crystal; space group; case; method; average volume per atom [Å^3/atom]
Ca4PS2Cl; I4/mmm; -; hybrid DFT (HSE06); 24
Bi3S4; R-3m; -0.8% biaxial strain in the (0001) plane; r2SCAN+D3(BJ); 26
CsAuS; Cmcm; -; DFT (PBEsol); 33
Mo2Ir3Co3; Pm; +1% uniaxial strain along [100]; PET-OMat-S (machine-learned potential); 13
Ir8Ag; I4/mmm; -; PET-OMat-S (machine-learned potential); 15
Sr3Mg2Sb4; C2/m; -; DFT (PBEsol); 31
CrCo2NiN; P4/mmm; -; BEEF-vdW; 11
Co3CuAl4; P2/m; +1.2% uniaxial strain along [001]; DFT (r2SCAN); 12
Cu2Al5; R-3m; +0.8% biaxial strain in the (0001) plane; SevenNet-l3i5 (machine-learned potential); 15
BaSrCaPbSe4; P-1; P-1 order; hybrid DFT (HSE06); 31
Al2W2O7; C2/m; at 10 GPa; r2SCAN+SOC; 10
Hf2SnV2Te10; P-3m1; -; r2SCAN+rVV10; 29
SrMoSe4; I41/amd; -; DFT (PBEsol); 32
Cd3Sn2S2Te3; R3m; -; PET-OMat-S (machine-learned potential); 27
Hg3Zn2Te5; Cm; -; AM05; 32
PbHgSe2; I-42d; -; vdW-DF3-opt2; 35